{"compound": "KRbLiHgF6", "space_group": "F-43m", "method": "r²SCAN-L", "formation energy from the elements [eV/atom]": -2.27}
{"compound": "Zr4CoPt intermetallic", "space_group": "P4/mcc", "method": "PET-OMat-S (machine-learned potential)", "V/N [A^3/atom]": 19.5}
{"compound": "MnPt2Cu6 intermetallic", "space_group": "C2/m", "system": "(100) surface plane, 5.3 Å slab", "method": "LDA+SOC", "remark": "not the ground state", "magnetization M [μB per atom]": 0.47}
{"compound": "CrPS3Te", "space_group": "C2/m", "system": "2D sheet, 1L nanosheet", "method": "rVV10", "formation energy from the elements [eV/atom]": -0.31}